First-principles data

Crystal & System & Method & Remark & Result \\
\hline
isolated slab with 3 metal-atom layers built from bulk P21/c ZrO2 in the (-111) orientation & with 4 × (O replaced by 2 F) on each face per 44 Å² cell & r2SCAN+rVV10 & not checked against measurements & average cation–F bond length for surface F coordinated to 1 cation 1.88 Å; average Bader charge of surface F bonded to 1 cation -0.64 e; average bond length of 2-fold coordinated surface F 2.16 Å; mean QTAIM charge of surface F with 2 nearest-neighbour cations -0.73 e; average bond length of 3-fold coordinated surface F 2.25 Å; mean QTAIM charge of surface F with 3 nearest-neighbour cations -0.79 e \\
isolated slab with 5 metal-atom layers built from bulk P21/c Hf0.5Zr0.5O2 in the (111) orientation & Hf and Zr in alternate planes, with 4 HF taken up on each face per 49 Å² cell & r2SCAN+rVV10 & not checked against measurements; sensitive to the arrangement of H & mean bond length of F bound to 1 cation (at the face with the higher vacuum level) 1.98 Å; mean Bader charge of F bound to 1 cation (at the face with the higher vacuum level) -0.74 e; mean d(M–F_2c) on the higher-E_vac face 2.09 Å; mean atoms-in-molecules (AIM) charge per F atom bonded to 2 cations at the face whose vacuum level lies higher -0.76 e; mean d(M–O_3c) on the higher-E_vac face 2.08 Å; mean atoms-in-molecules (AIM) charge per O atom bonded to 3 cations at the face whose vacuum level lies higher -1.30 e \\
isolated slab with 6 metal-atom layers built from bulk P21/c HfO2 in the (001) orientation & with 2 × (O replaced by 2 F) on each face per 26 Å² cell & r2SCAN+rVV10 & not checked against measurements & average cation–F bond length for surface F coordinated to 1 cation 1.89 Å; average Bader charge of surface F bonded to 1 cation -0.65 e; average bond length of 2-fold coordinated surface F 2.08 Å; mean QTAIM charge of surface F with 2 nearest-neighbour cations -0.73 e; average bond length of 3-fold coordinated surface O 2.08 Å; mean QTAIM charge of surface O with 3 nearest-neighbour cations -1.30 e \\